With r2SCAN meta-GGA, we obtain for Re on Ga's site in wurtzite GaN (space group P63mc) (net spin 2 μB at charge +2 and 1 μB at charge +1) (remark: such barriers missed their lab check, and real ones can be far lower) a Marcus-theory energy barrier to electron capture, initial charge +2 of 0.02 eV, a classical barrier for hole capture at charge state +1 (configuration-coordinate diagram) of 0.58 eV and a Marcus activation energy for hole capture by the defect in charge state +1 of 0.60 eV.
Calculations on a threefold-coordinated Ga with a dangling bond, bonded to two As and one O, near the interface of Al2O3 on the cation-terminated In0.5Ga0.5As(001) surface (0.5 Å into the In0.5Ga0.5As from interface 1, the upper cation-terminated (001) face of In0.5Ga0.5As against Al2O3, total charge 0, reaction: Ga• + H2 → Ga-H + H) with LC-ωPBE (remark: one path at one site in one model; the released atom ends up bonded, not free; not checked against measurements) yield an EIS relative to neutral DB + H2(g) of 0.01 eV, an ETS relative to neutral DB + H2(g) of 0.97 eV and a ΔE of reaction, isolated reactants to isolated products of 1.20 eV.
With PBEsol + Boltzmann transport with a constant mean free path, we obtain for ZrBe5 (space group P6/mmm) (r2SCAN-relaxed structure) (remark: the same calculation in r2SCAN missed its lab check) an ordinary RH at 295 K (H ∥ a, low-field limit, negative if electron-like) of 7.37 ×10⁻¹⁰ m³/C, an ordinary part of the weak-field Hall coefficient at 295 K for H//c (RH < 0 if electron-like) of 8.90 ×10⁻¹⁰ m³/C and a direction-averaged ordinary low-field Hall coefficient RH at 295 K (negative for electrons) of 7.88 ×10⁻¹⁰ m³/C.
Calculations on tricarbonyl(trimethylenemethane)ruthenium adsorbed on a full inhibitor layer of butanethiol (bound by BuSH → C4H9S* + ½ H2; 5.7 per nm²), less one molecule per cell, on bare Ru(0001) slab (A = 1.57 nm² per cell) with rev-vdW-DF2//r2SCAN+rVV10 (remark: not checked against measurements; the adsorbed precursor has a lower state, perhaps behind a barrier) yield a molecular adsorption energy (negative if bound) of -0.46 eV.
Calculations on the C_O defect in monoclinic Ga2O3 (3-fold O site with 2 tetrahedral Ga neighbors, q = +4, C relaxes off-site into a C_i–V_O-like configuration, without free-carrier scattering, defect density 1e20 cm^-3) with PBEsol (partly with r2SCAN force constants) + T-matrix and Boltzmann transport (remark: the same calculation in r2SCAN missed its lab check on dopants that give free carriers; the defect's scattering is probably a little low; the longest shear waves are probably too slow; rough, as an atom is too loosely held to be harmonic) yield an average rate of phonon scattering by defects at 1 THz from bond-stiffness changes alone of 35 ns⁻¹.
Calculations on a vacancy of In next to a vacancy of O in InGaZnO4 (space group P2/m) (with its cations ordered, on the In site with 6 O neighbours at a mean 2.19 Å and the O site with 3 In + 1 Zn neighbours at a mean 2.12 Å, net spin 1 μB at charge +2 and 2 μB at charge +1, in a metastable form at charge +2) with DD-r2SCAN (remark: may be a broken-symmetry spin state; one charge is never the lowest (negative U)) yield a ΔQ (+2/+1) of 2.99 amu^½ Å and a largest atom displacement on changing charge state, +2/+1 of 0.14 Å.
Calculations on Mn at the Σ9 (114)[1-10] symmetric tilt grain boundary in bcc Mo (substituting for Mo 1.3 Å from the boundary plane, one solute atom per 0.84 nm²) with r2SCAN meta-GGA (remark: this method missed its lab check) yield a ΔE_seg (bulk Mo substitutional reference, negative = exothermic segregation) of -0.12 eV.
With transition-state theory on r2SCAN+rVV10, we obtain for one He atom in OSG (SiCOH) with one methyl group per three Si atoms (modeled as Si30C10O55H30) (in one cell's bottleneck window, ringed by 13 silicon and 13 oxygen atoms, centered 1.6 Å from the nearest atom of the unperturbed matrix, closest approach 2.15 Å between helium and hydrogen) (remark: not checked against measurements; the glass is a bond-switching model; uncertain by an order of magnitude or more; a real film may be far more permeable) a log10 P at 25 °C for that cell (dilute-gas permeability P in mol/(m·s·Pa)) of -16.2, a log10 P at 200 °C for that cell (dilute-gas permeability P in mol/(m·s·Pa)) of -15.0 and a log10 P at 400 °C for that cell (dilute-gas permeability P in mol/(m·s·Pa)) of -14.4.
With rev-vdW-DF2, we obtain for the reaction AlCl3* → AlCl2* + Cl* on Al-terminated θ-CuAl2(001) (remark: this method missed its lab check) an activation energy from the adsorbed reactant of 0.28 eV and a saddle-point energy with respect to the gaseous reactant of -1.55 eV.
Calculations on a free-standing (111) film of 5 cation layers cut from rhombohedral (R3) HfO2 (indexed on a 5.1 × 5.1 × 5.1 Å cell, with 2 H2O taken up on each face per 44 Å² cell, faces named by its polarization as cut) with r2SCAN+rVV10 (remark: not checked against measurements; the film left that phase as it relaxed, and what it became depends on the search) yield a d_avg(OH–cation) for 2-fold coordination at the negative polar surface of 2.12 Å and a mean q_Bader of OH bound to 2 cations (P− surface) of -0.68 e.
Calculations on an S vacancy near the interface of amorphous SiO2 on monolayer MoS2 (1.5 Å into the monolayer MoS2 from interface 2, at a site bonded to 3 Mo) with TASK (remark: one site in one model; a nearby site is lower; the defect moves or rebonds away from this site; not converged with the cell's size; a broken-symmetry spin state; the same calculation in HSE06 missed its lab check) yield a trap level Et(0/-1) measured from EV of the MoS2 monolayer of 1.66 eV.
Calculations on H abstraction from HCOOH* by Me-amd* yielding HCOO* and HMe-amd* on the (111) surface of rhodium (HMe-amd: N,N'-dimethylacetamidine, Me-amd: N,N'-dimethylacetamidinate) with RPBE//rev-vdW-DF2 yield an E_act vs. separately adsorbed reactants of 0.53 eV.
Calculations on AuF⁺ formation from gas-phase AuF2 (e⁻ + AuF2 → AuF⁺ + F + 2e⁻) with r2SCAN-D4//ωB97X-D3(BJ) (remark: not checked against measurements) yield a thermodynamic threshold (T = 0 K) of 14.50 eV.
Calculations on the reaction O-[C3H9Si]* + ZnEt2 → O-ZnEt* + [C3H9Si]Et (ZnEt2 = diethylzinc) at a full inhibitor layer of (dimethylamino)trimethylsilane (bound by SiMe3(NMe2) + H* → SiC3H9* + C2H7N; 2.8 per nm²), less one molecule per cell, on amorphous SiO2 with 4.1 OH per 100 Å² of surface (10 Pa gas pressure, 1.45 nm² cell) with transition-state theory on ωB97M-V//r2SCAN+rVV10 (remark: not checked against measurements; one patch of a glass that a learned potential made; the slab has a lower form; with estimated vibrations) yield a log₁₀ of the net reaction rate per surface site (s⁻¹) at 150 °C, side reactions ignored of -17.8, a log₁₀ of the net reaction rate per surface site (s⁻¹) at 250 °C, side reactions ignored of -14.5 and a log₁₀ of the net reaction rate per surface site (s⁻¹) at 350 °C, side reactions ignored of -12.3.
With ωB97M-V//r2SCAN+rVV10, we obtain for the reaction Ga* + 3 F* + HCl(g) → Ga vacancy + GaF2Cl(g) + HF(g) at a top Ga atom (originally bonded to 5 F) on non-crystalline GaF3 (surface area of 1.39 nm² per cell) (remark: r2SCAN+rVV10 missed its lab check on which materials etch; one site of one small amorphous model) a ΔE_rxn per atom removed (overall reaction) of 2.55 eV.
Calculations on the reaction Ge-H* + HfCl4 → Ge-Cl* + HfHCl3 on Si0.5Ge0.5(100)(2×1) at 1 ML H coverage (one H on each dimer atom) (10 Pa gas pressure, 1.22 nm² cell) with transition-state theory on r2SCAN+rVV10 (remark: this method missed its lab check on sticking probabilities; one random arrangement of the alloy; with estimated vibrations) yield a log10 of the pre-exponential factor for the reaction from the adsorbed state in s⁻¹ at 250 °C of 12.2 and a decadic logarithm of the rate coefficient in s⁻¹ for reaction out of the adsorbed state at 250 °C of 0.6.